First-principles data

crystal  symmetry  system  functional  remark  result  lab value
Ca2SbF  Pmmn  -  PBEsol  -  bulk modulus K 47 GPa  -
tetragonal WO3  #130  uniaxially strained by +1.5% along [110]  HSE06  -  calculated minimum direct band gap 1.747 eV; strain energy Es 2.568 meV per atom; uniaxial stress σ (positive in tension) 5.140 GPa  unstrained WO3 (P21/c): smallest direct gap 3.5 eV (direct optical gap, photoelectrochemical)
Zn6SeTe5  #115  -  WC  -  calculated minimum direct band gap 1.141 eV  -
HfTiN2S  #107  (001) biaxial strain, ε = -1%  PBEsol  -  lowest optical phonon frequency at Γ (imaginary shown as negative) 51.94 cm⁻¹  -
CsBaBr3  Pnma  on the lattice of CsPbBr3  HSE06  -  calculated minimum direct band gap 5.579 eV  -
Al2ScPd2  #12  -  PBEsol  -  density 6.285 g/cc; average distance from each atom to its closest neighbor 2.561 Å; unit-cell edge length a 7.946 Å; b-axis length 4.551 Å; c 4.749 Å; cell angle beta (conventional cell) 106.4 degrees  -
ordered CdS0.8Te0.2  #160  -  r2SCAN  without LO-TO splitting  top zone-centre optical mode 291 cm⁻¹  -
GaAlNP  #156  under an applied pressure of 4.5 GPa  PET-OMat-S (machine-learned potential)  -  average volume per atom 15.3 A^3/atom  -
PuCl3  #176  -  PBEsol+SOC  -  largest atomic spin magnetic moment 4.644 Bohr magnetons; magnitude of the largest atomic orbital magnetic moment 3.408 Bohr magnetons  -
Mg4ZnTe5  I-4m2  -  PBEsol  -  average volume per atom 32.3 A^3/atom  -
Ga3BP4  #160  -  r2SCAN  -  average volume per atom 18.1 A^3/atom  -
TlPF6  #148  -  LDA  doubtful  orientationally averaged effective hole mass (harmonic average) 2.724 m0  -
InGaAl3N5  #160  (0001) biaxial strain, ε = +1.5%  CAM-B3LYP  doubtful: the k-mesh, or the interpolation on it, may be too coarse  calculated minimum direct band gap 6.348 eV  -
ordered Hf0.5Zr0.5O2  #7  (001) biaxial strain, ε = -0.5%  PBEsol  -  average volume per atom 11.0 A^3/atom  -
Na2CuAs  #63  under uniaxial strain of +2% in the [001] direction, other dimensions fixed  HSE06  -  average distance from each atom to its closest neighbor 2.676 Å; distance from arsenic to the closest atom in its first coordination shell 2.343 Å; distance from arsenic to the furthest atom in its first coordination sphere 2.343 Å  -
Li3BiS4  #121  -  WC  doubtful  conduction-band effective mass 0.64 m0  -